First-principles data

According to DFT-PBEsol, TiPd<sub>8</sub> (I4/mmm) has a formation energy of -0.36 eV/atom.

According to PET-OMAD-S (machine-learned potential), VMo<sub>4</sub>Ir<sub>5</sub> (P4/mmm) has a formation energy of -0.33 eV/atom.